Calculated properties

formula; space group; system; theory; remark; result
Mo(110)-(2×1) with 0.5 ML of O in threefold hollow sites; -; "Si atom (in Cl3Si; bonded to 3 Cl, and to O of the surface) of reacted SiCl4 (split into Cl3Si (on O) and Cl (on Mo)), adsorbed at an areal density of 0.89/nm²"; PBEsol ΔSCF on r2SCAN+rVV10 geometries; "its lab check passed, but had no case like this; other products may be lower"; Si 2p3/2 core-electron binding energy (CEBE) from E_F on a scale anchored to one measured line 103.15 eV
cubic BP; No. 216; substitutional Se solute on the P site at a coherent (111) twin boundary, rotation twin, charge state +1, relative to the same bulk site on the lower-energy side of the polar boundary; HSE06 on r2SCAN geometries (VASP); "not checked against measurements; uncertain by about 0.005 eV from the potential step across the fault"; "E_seg (hexagonal stacking, 1.0 Å from the fault midplane toward the cation face) 0.012 eV; site energy at 1.6 Å from the fault center toward the anion face (cubic stacking) 0.018 eV; site energy at 4.3 Å from the fault center toward the anion face (cubic stacking) -0.004 eV"
amorphous indium gallium oxide with an atomic In:Ga ratio of 1:1; -; In atom (bonded to 5 O at 2.09 to 2.17 Å), melt-quench model no. 1, without defects; r2SCAN; "such values missed their lab check, which had only other elements; a learned potential made the glass"; "¹¹⁵In quadrupolar coupling constant C_Q 266 MHz; asymmetry η_Q of the quadrupole coupling tensor 0.47"
native oxide of Co metal (wurtzite CoO(0001) model, 5.7 bridging OH groups per nm²); -; "reaction [C2H3O2]* + Ru(EtCp)2 → EtCp* + [C2H3O2]Ru(EtCp)* (Ru(EtCp)2 = bis(ethylcyclopentadienyl)ruthenium) at a full inhibitor layer of acetic acid (bound by AcOH + OH* → C2H3O2* + H2O; 5.7 per nm²), in-plane cell area 1.40 nm², pressure of the gas 10 Pa"; transition-state theory on rev-vdW-DF2//r2SCAN+rVV10; "not checked against measurements; from a constrained structure, not a true saddle; the final products' energy is unknown; this method nearly closes the oxide's gap; with estimated vibrations"; "base-10 logarithm of the per-site net rate in s⁻¹ at 150 °C, assuming no competing reactions -47.9; base-10 logarithm of the per-site net rate in s⁻¹ at 250 °C, assuming no competing reactions -39.0; base-10 logarithm of the per-site net rate in s⁻¹ at 350 °C, assuming no competing reactions -32.9"
aqueous cleavage of the Ge-O bond of GeH2(GeH3)-OH (a cluster model of germanium) by F⁻; -; associative pathway, 3 additional explicit waters, etchant concentration 1 mol/L; B3LYP-D4/C-PCM; "this method missed its lab check; rough, as its top isn't a saddle"; Gibbs energy change at 25 °C on going from the structure at the foot of the ωB97M-V barrier to the one at its top 79.6 kJ mol⁻¹
the gas-phase dissociation CF3CH=CHF → CF3CHCF + H; -; parent molecule: (E)-1,3,3,3-tetrafluoropropene; B2GP-PLYP-D3(BJ)//ωB97X-D3(BJ); not checked against measurements; bond dissociation energy at 0 K 4.80 eV
amorphous InGaZnO₄; -; "Ga atom (neighbours O at 1.85, 1.85 and 1.86 Å; H at 1.61 Å; nearest metal Zn at 2.81 Å; 1.61 Å from the defect) at an O vacancy holding one H (charge +1; as H on metal; the missing O was bonded to 2 Ga and 2 Zn; nearest metals Zn at 1.7 Å, Ga at 1.7 Å, Ga at 2.3 Å, Zn at 2.6 Å and Zn at 3.6 Å)"; LAK ΔSCF on r2SCAN geometries; "not checked against measurements; a learned potential made the glass; without the cell's charged background, about 0.2 eV higher per unit of positive charge"; Ga 2p chemical shift in binding energy, referenced to the average of all Ga sites in the defect-free film 0.04 eV
amorphous indium zinc oxide with an atomic In:Zn ratio of 2:1; -; "In atom (neighbours O at 2.12, 2.13, 2.19, 2.31 and 2.59 Å; H at 1.82 Å; nearest metal In at 3.19 Å; 1.82 Å from the defect) at an O vacancy holding two H (charge 0; as two H on metals; the missing O was bonded to 4 In; nearest metals In at 2.1 Å, In at 2.2 Å, In at 2.7 Å, In at 3.0 Å and In at 3.5 Å)"; r2SCAN; "such values missed their lab check, which had only other elements; a learned potential made the glass; the structure isn't a minimum in HSE06"; "¹¹⁵In quadrupolar coupling constant C_Q 396 MHz; asymmetry η_Q of the quadrupole coupling tensor 0.30"
an adlayer of CH3C on Si-terminated C54-TiSi2(111); -; 1.36 nm² cell; optB88-vdW//rev-vdW-DF2; not checked against measurements; "mean energy of formation per adsorbate from CH₄(g) and H₂(g) at 0.7 per nm² 1.88 eV; mean energy of formation per adsorbate from CH₄(g) and H₂(g) at 2.9 per nm² 1.83 eV; mean energy of formation per adsorbate from CH₄(g) and H₂(g) at 4.4 per nm² 1.80 eV; mean energy of formation per adsorbate from CH₄(g) and H₂(g) at 8.8 per nm² 2.08 eV"
one Ir atom on free-standing pristine hexagonal bilayer SiO2; -; -; HSE06+rVV10 on r2SCAN+rVV10 geometries; "not checked against measurements; the top is a crossing of two electronic states; a trap on the path costs more to leave; assumes that the spin changes freely"; penetration barrier through the sheet from the landing site 0.48 eV
monoclinic HfO2; P21/c; interstitial N; r2SCAN; the guest may have taken a host atom's site; nitrogen Bader net charge at a total defect charge of -3 -1.74 e
bulk α-PbO2-type (Pbcn) SnO2; -; -; one-shot HSE06 on r2SCAN+rVV10 orbitals and geometries; not checked against measurements; relative energy E_rel (bulk P42/mnm rutile = 0) 59.5 meV per cation
alpha-Al2O3; R-3c; F migration by the interstitial mechanism, path: the lowest for long-range travel, charge -1; r2SCAN; not checked against measurements; "migration barrier at a hydrostatic volumetric strain of -1.5% 2.465 eV; migration barrier at a hydrostatic volumetric strain of +1.5% 2.313 eV; hopping barrier for (001) biaxial strain of -2% 2.490 eV; hopping barrier for (001) biaxial strain of +2% 2.314 eV; E_m under [100] uniaxial stress at -1% strain (most favourable orientation) 2.402 eV; E_m under [100] uniaxial stress at +1% strain (most favourable orientation) 2.374 eV"
2H-MoS₂; No. 194; point defect Zn_Mo; r2SCAN+rVV10 with HSE06 band edges; a further charge may be stable; "maximum stable charge state 0.00 e; minimum stable charge state -2 e"
In-Ga-Zn oxide (amorphous, 4:2:3 metal atomic ratio); -; Zn atom (bonded to 4 O at 1.91 to 2.00 Å) (the higher in coupling of 2 such), melt-quench model no. 3, without defects; HSE06 on r2SCAN geometries; "such values missed their lab check; a learned potential made the glass"; ⁶⁷Zn quadrupole coupling C_Q (eQV_zz/h) 18.3 MHz
gas-phase reaction AlH2(NiPr2) → AlH + HNiPr2; -; -; transition-state theory on r2SCAN-D4//PBE0-D3(BJ); "not checked against measurements; the program warned about an electronic state"; "log10 of the high-pressure-limit unimolecular rate constant k∞ in s⁻¹ at 200 °C -14.8; log10 of the high-pressure-limit unimolecular rate constant k∞ in s⁻¹ at 300 °C -9.8; log10 of the high-pressure-limit unimolecular rate constant k∞ in s⁻¹ at 400 °C -6.4"
hcp-Ru (213̄1) twin boundary (solute: O); -; GB solute coverage = 1.07 atoms nm⁻²; PBEsol; the same calculation in r2SCAN missed its lab check; segregation energy at the most stable site, relative to the most stable site in bulk Ru (negative = bound) -2.21 eV
wurtzite Al₀.₆₇Sc₀.₃₃N co-doped with Ca (2.08% of cation sites) and Hf (2.08% of cation sites); -; fully relaxed, single Al₃₀Sc₁₆HfCaN₄₈ SQS; PBEsol; the same calculation in r2SCAN+rVV10 missed its lab check; piezoelectric coupling coefficient k_t^2 25.6 %
a free-standing (001) film of 4 cation layers cut from β (C2/m) Ga2O3; -; indexed on a 12.2 × 3.0 × 5.8 Å cell, bare; r2SCAN+rVV10; "not checked against measurements; it may have no barrier to the lower form; only metastable; the k-mesh can miss a band edge"; "ionization energy (IE) on the side with the higher vacuum energy 8.34 eV; ionization potential (IP) at the face with the lower vacuum level 6.92 eV; electron affinity referenced to the higher of the slab's two vacuum levels 6.78 eV; electron affinity of the surface with the lower vacuum level 5.36 eV; computed VBM–CBM gap (counting any surface states) 1.56 eV"
aqueous cleavage of the Si-N bond of Si(OH)3-NH2 (a cluster model of silicon nitride) by water (helped by acetic acid); -; associative pathway, 3 additional explicit waters, etchant concentration 1 mol/L; PBE0-D3(BJ)/SMD//B3LYP-D4; this method missed its lab check; "Gibbs free energy of association of the separated reactants into the reactant complex at 25 °C -6.5 kJ mol⁻¹; relative Gibbs energy of TS1 (Si-O bond forming and H transfer, 25 °C, separated reactants taken as zero) 15.9 kJ mol⁻¹; ΔG of the adduct intermediate with respect to the separate reactants at 25 °C -12.2 kJ mol⁻¹; G(TS2) − G(separated reactants) for the Si–N bond-breaking step at 25 °C 2.6 kJ mol⁻¹; ΔG_PC relative to isolated reactants (T = 25 °C) -63.9 kJ mol⁻¹"
atomic F on the Si-terminated tetragonal WSi2(112) surface; -; 1.2 fluorine atoms per square nanometre, energetically most favourable site; BEEF-vdW on rescaled rev-vdW-DF2 geometries; the same calculation in rev-vdW-DF2 missed its lab check on pure metals; adsorption energy (F taken from gaseous HF minus ½ H2, negative if exothermic) -1.83 eV
Co(CH₂CHCH₂)(CO)₂ + HCl → CoH(CH₂CHCH₂)Cl(CO)₂ (gas phase, oxidative addition); -; -; ωB97X-D3(BJ); "a species has a lower, rearranged form; the path may end in a higher isomer of the product"; Hirshfeld partial charge on Co in the reaction product 0.04 e
Σ51 (1 1 10)[1-10] symmetric tilt grain boundary in bcc W; -; -; r2SCAN; not checked against measurements; "ideal fracture energy referenced to plain, relaxed crystal surfaces 6.14 J/m^2; work of cohesion of the perfect crystal across the grain-boundary planes 8.44 J/m^2"
hexagonal SiC; No. 186; aluminum interstitial at the 90-degree Si-core basal-plane Shockley partial, 4H polytype, Burgers vector 1/3⟨1-100⟩, line along ⟨11-20⟩, glide plane (0001), core structure: glide set, with the double-period reconstruction, one defect per 12.3 Å of line; HSE06 on r2SCAN geometries; not checked against measurements; "most stable charge state at the dislocation core with the Fermi level at mid-gap 1 e; equilibrium charge state q in the bulk for E_F = E_VBM + E_g/2 3 e; core-site defect level (+3/+1) above bulk E_v 1.18 eV; core-site defect level (+1/0) above bulk E_v 2.20 eV; core-site defect level (0/-1) above bulk E_v 2.32 eV; bulk defect level (+3/+1) above E_v 2.18 eV"